DFT results

formula; space group; system; functional; remark; result
Mg4VO5; I4/m; -; PBEsol; not the ground state; mean electron effective mass 0.35 electron masses
strontium metatantalate; -; slab cut parallel to the (010) plane, thickness ≈ 8 Å, indices referred to the ordered cell; sX-LDA; -; electron affinity 2.85 eV
CuRh2O4; Fd-3m; P substituting for O, 1 in 16; r2SCAN; -; "lattice constant a 8.582 Å; mean distance from the doped site to its 4 nearest neighbours 2.188 Å; change in volume per atom 2.646 %"
YLu3Si4; Cm; -; r2SCAN; -; formation energy -0.87 eV per atom
(110) MgAg2Cu surface; Fm-3m; 6.7 Å thick film; SOGGA; doubtful: it includes the strain energy of another functional's geometry; surface energy 1.18 J/m²
pyrite-type platinum dinitride; -; Au_Pt center, 1 in every 8 substituted; r2SCAN; doubtful; substitution energy 2.95 eV
TaV3Te8; P-6m2; Sb_Te center (site 4 of 4), 1 in every 24 substituted; MACE-MPA-0 (machine-learned potential); doubtful: it includes the strain energy of another functional's geometry; substitution energy 0.61 eV
Mg6GaAl; P4/mmm; -; vdW-DF-cx; doubtful; density of states within about 0.4 eV of the Fermi level 0.379 states/eV per atom
(10-10) Sc3RhAl3Si2 surface; P-62m; 22.8 Å thick film; PBEsol; -; density of states within about 0.2 eV of the Fermi level 0.389 states/eV per atom
(010) BaAuSbSe3 surface; P2_1/m; 6.1 Å thick film; HISS+SOC; doubtful: this k-mesh is coarse for a metal; electron affinity 3.60 eV
TiRuP; P31m; -; MS0; -; density of states within about 0.4 eV of the Fermi level 0.566 states/eV per atom
SrMgAu2Ge2; C2/m; Cu_Au center, 1 in every 8 substituted; r2SCAN+rVV10+SOC; -; density of states within about 0.4 eV of the Fermi level 0.375 states/eV per atom
Mg4RhAu2Ag; R-3m; Ca_Mg center (next to 3 Ag, 4 Au, 6 Mg and 1 Rh), 1 in every 16 substituted; PBEsol; -; substitution energy 0.43 eV
In5P4As; R-3m; -; r2SCAN; doubtful; density of states within about 0.2 eV of the Fermi level 0.404 states/eV per atom
indium orthoniobate; Pnc2; neutral In_Nb center, 24-site supercell; PBEsol; -; "net spin moment of the cell 2 μB; largest spin moment on one atom 0.351 μB"
D019 Fe3Ge; P63/mmc; Pb substituting for Ge, 1 in 6; r2SCAN; -; "density of states within about 0.4 eV of the Fermi level 0.573 states/eV per atom; spin polarisation near the Fermi level -30.72 %; net spin moment of the cell 46.77 μB; largest spin moment on one atom 2.737 μB"
TlTaF6; R-3m; -; PBEsol; -; formation energy -3.02 eV per atom
ScNi2Au; P4/mmm; neutral Sc_Au center, 32-site supercell; r2SCAN+rVV10; -; density of states within about 0.4 eV of the Fermi level 0.335 states/eV per atom
zirconium tungstate; Pmn2_1; Ta_Zr center, 1 in every 4 substituted; optB88-vdW; doubtful: the moment doesn't fit the electron count, so bands are partly filled on this k-mesh; "net spin moment of the cell 0.749 μB; largest spin moment on one atom 0.246 μB"
SrAg2SnS4; I222; -; PBEsol; -; "shear modulus (Hill average) 15.04 GPa; Young's modulus (Hill average) 40.55 GPa; Poisson's ratio (Hill average) 0.348; longitudinal speed of sound in a polycrystal 3.607 km/s; transverse speed of sound in a polycrystal 1.742 km/s; elastic Debye temperature 204.9 K"
YSc4CuS8; R3m; Br_S center (next to 1 Cu and 3 Sc), 1 in every 16 substituted; r2SCAN+D3(BJ)-ATM; -; substitution energy 0.48 eV
Co2AlGe2; P-3m1; neutral Al vacancy, 30-atom cell, from the pure elements; r2SCAN; doubtful: it includes the strain energy of another functional's geometry; formation energy 2.24 eV
kotulskite (PdTe); P63/mmc; Bi substituting for Pd, 6.25% Bi; optB86b-vdW; -; density of states within about 0.4 eV of the Fermi level 0.539 states/eV per atom
L12 Ni3Ge; Pm-3m; -; r2SCAN+rVV10+SOC; -; density of states within about 0.4 eV of the Fermi level 0.647 states/eV per atom
Zr6In2N; Fm-3m; P_N center, 1 in every 4 substituted; r2SCAN; -; density of states within about 0.4 eV of the Fermi level 0.902 states/eV per atom
TaCr2; Fd-3m; Cd_Cr center, 1 in every 16 substituted; r2SCAN; -; "lattice constant a 6.938 Å; mean distance from the doped site to its 6 nearest neighbours 2.604 Å; change in volume per atom 2.420 %"
(110) RhGaSb surface; F-43m; 6.5 Å thick film; EV93; -; work function 4.04 eV
(0001) Sc3Ga surface; P6_3/mmc; 9.8 Å thick film; r2SCAN; -; calculated band gap 0.00 eV
Fe3Ni2; Pmna; -; BEEF-vdW; doubtful: it includes the strain energy of another functional's geometry; formation energy 0.02 eV per atom
Hf2ZrNi4Si4; C2/m; neutral v_Si center (6-fold site), 33-site supercell; LDA; doubtful: a label or description may not fit the structure that was computed; density of states within about 0.4 eV of the Fermi level 0.462 states/eV per atom
(100) B11 TiAu surface; -; 9.9 Å thick film; MS-B86bl; -; density of states within about 0.2 eV of the Fermi level 0.790 states/eV per atom
Ce3UB3C5; Pmm2; -; r2SCAN; -; "density 8.118 g/cm³; mean distance to the nearest neighbour 1.821 Å; lattice constant a 3.348 Å; lattice constant b 3.769 Å; lattice constant c 12.17 Å; mean distance from U to its 11 nearest neighbours 2.657 Å"